Calculated properties

formula; symmetry; case; theory; remark; result
wurtzite beryllium monoxide; -; (10-10) surface plane, slab thickness = 9.3 Å; PBE0@PBE; -; ionisation energy 8.79 eV
ordered Hg0.5Zn0.5Se; P3m1, #156; (11-20) surface plane, slab thickness = 8.3 Å; GGA-PBEsol; -; conduction band minimum below the vacuum level 4.41 eV
ordered GeTe0.75S0.25; R3m, #160; -; GGA-PBEsol; -; formation energy -0.13 eV atom⁻¹
InGaAlN3; P2_1, #4; (0 0 1) surface plane, slab thickness = 4.9 Å; r²SCAN; -; conduction band minimum below the vacuum level 4.38 eV
YFe2Si2; I4/mmm, #139; (1 0 0) surface plane, slab thickness = 9.8 Å; GGA-PBEsol; doubtful; surface formation energy 2.63 J m-2
Hf6O; P-31c; -; SevenNet-0 (machine-learned potential); -; "G_Hill 20.55 GPa; Hill Young's modulus EH 57.15 GPa; c11 107.8 GPa; c12 82.00 GPa; c13 65.28 GPa; c33 142.6 GPa"
SnPt2Se6; R-3, #148; -; LDA; doubtful: it includes the strain energy of another functional's geometry; formation energy -0.39 eV atom⁻¹
BN (boron nitride); Fmm2, #42; sheet, 4-layer; HSE06@PBE; -; ionisation energy 6.50 eV
Li3Ag2F5; Immm, #71; -; vdW-DF; -; electron effective mass m* 0.57 m_0
HfSiO4 (hafnium(IV) silicate); I4_1/amd, #141; (1 1 0) surface plane, slab thickness = 4.6 Å; MACE-MPA-0 (machine-learned potential); -; surface formation energy 1.23 J m-2
InAlPAs; R3m; (11-20) surface, 6.1 Å film; HSE; -; ionisation energy 5.72 eV
TaWS2Se2; P-6m2, #187; Sb_Se center, 1 in every 8 substituted; rev-vdW-DF2; -; ΔE_sub 2.17 eV